Calculated properties

TASK on r²SCAN+rVV10 geometries gives a shorted capacitor of wurtzite Al0.67Sc0.33N (0001) on Mo(110) and under Ti-ended TiN(111) (8 cation planes thick, ordered alloy with zigzag chains of the rarer cation, bcc Mo and rock-salt TiN strained to fit the film, abrupt single-domain model, at the top electrode) (remark: the same calculation in r2SCAN+rVV10 missed its lab check; the top electrode is strained by up to 5.6%; includes any change in the interface's bonding) a Δφ_Bn on switching P from pointing toward the electrode to pointing away from it of -1.22 eV.
DFT (PBEsol) predicts that randomly distributed Ti_Al substitutional defects in copper dialuminide (CuAl2) [#140] (6.2 defects per 100 lattice sites, i.e. 9% of the Al sublattice) has a crystal density of 4.66 g/cm³ and a (V − V_perfect)/V_perfect at equal number of lattice sites (uncertainty ≥ 0.5 pp) of -0.4 %.